{"formula": "MgSc2HfO6", "sg": "R3, No. 146", "xc": "r2SCAN", "bulk modulus B [GPa]": 175}
{"formula": "Ta4NbVC3", "sg": "P3m1", "xc": "MACE-MPA-0 (machine-learned potential)", "bulk modulus B [GPa]": 261}
{"formula": "VSeTe", "sg": "C2/m, No. 12", "xc": "PBEsol", "bulk modulus B [GPa]": 29}
{"formula": "HfYB4", "sg": "Pmmm, No. 47", "xc": "HSE06", "bulk modulus B [GPa]": 211}
{"formula": "Ti4IrCu", "sg": "P4/mmm", "xc": "PET-OMat-S (machine-learned potential)", "bulk modulus B [GPa]": 142}
{"formula": "La4Pt4IBr3", "sg": "Cm", "xc": "rVV10", "bulk modulus B [GPa]": 32}
{"formula": "TaSi3C4", "sg": "R3m, No. 160", "xc": "PET-OMAD-S (machine-learned potential)", "remark": "doubtful: the cell is unstable against strain in DFT", "bulk modulus B [GPa]": 207}
{"formula": "Mg3Cd3SeTe5", "sg": "P3m1, No. 156", "xc": "PBEsol", "bulk modulus B [GPa]": 40}